Computed values

At the DFT-r2SCAN level, Ti₂Fe₃Zn (P6₃/mmc) shows a formation energy of -0.17 eV/atom.

At the DFT-r2SCAN level, CuNiFe2Cr8S16 (R3m) shows a formation energy of -0.93 eV/atom.

According to DFT-r2SCAN, MgZn₁₄Ga (Amm2) has a formation energy of 0.02 eV/atom.

According to DFT-r2SCAN, Cs4Pa3O10 (I4/mmm) has a formation energy of -3.02 eV/atom.

According to DFT-r2SCAN, Sc₄NiGe₈ (Pmm2) has a formation energy of -0.57 eV/atom.

At the r²SCAN+rVV10 level, La₃As₂ (P3̄m1) shows a formation energy of -1.39 eV/atom.

According to DFT-r2SCAN, Cu₆TiTaS₈ (P4̄m2) has a formation energy of -0.73 eV/atom.

At the r²SCAN+rVV10 level, C12H16BrNO3 (P-1) shows a formation energy of -0.26 eV/atom.

According to DFT-r2SCAN, Sc5ZrAu6 (Immm) has a formation energy of -0.79 eV/atom.

When HfPt3 (P63/mmc) is measured, the formation enthalpy is -513 kJ/mol (298 K). According to DFT-r2SCAN, L12 HfPt₃ (Pm3̄m) has a formation energy of -1.15 eV/atom.

At the DFT-r2SCAN level, CaLa₁₂Co₆ (Im3̄) shows a formation energy of 0.02 eV/atom.

According to r²SCAN+rVV10, SmPaSe4 (C2/m) has a formation energy of -1.75 eV/atom.

According to DFT-r2SCAN, Sc₂Co₃In₉ (Cmcm) has a formation energy of -0.11 eV/atom.

According to DFT-r2SCAN, Mn3Rh (I4/mmm) has a formation energy of -0.32 eV/atom.

According to r²SCAN+rVV10, La₂YSe₄ (Cmcm) has a formation energy of -2.18 eV/atom.

At the DFT-r2SCAN level, Hf₂RhAg₃ (P4mm) shows a formation energy of -0.25 eV/atom.